rev-vdW-DF2 gives NiCl_ad on the NiSi(111) facet terminated by both Ni and Si and already bearing I adatoms at an areal density of 5.2 nm⁻² (supercell area of 1.16 nm²) (remark: the layer rearranges into a higher form than its reference, and a lower one may exist) a minimum adsorbate–surface Ni–Si distance of 2.26 angstrom, a shortest bond between an Ni atom of the adsorbate and an Ni atom of the surface of 2.56 angstrom, a minimum adsorbate–surface Cl–Si distance of 2.18 angstrom and a Ni-Cl bond length of the adsorbed species of 2.38 angstrom.

rev-vdW-DF2 gives NiCp(NO) adsorbed on Si-terminated NiSi2(111) precovered with 7.8 H per nm² (supercell area of 1.15 nm²) (remark: the layer rearranges into a higher form than its reference, and a lower one may exist) a minimum adsorbate–surface Ni–Si distance of 2.19 angstrom, a minimum adsorbate–surface N–Si distance of 1.81 angstrom, a minimum adsorbate–surface N–Ni distance of 2.02 angstrom, a minimum adsorbate–surface O–Si distance of 1.72 angstrom, a longest intra-adsorbate Ni-C bond length of 2.17 angstrom and a maximum C-C bond length within the adsorbate of 1.44 angstrom.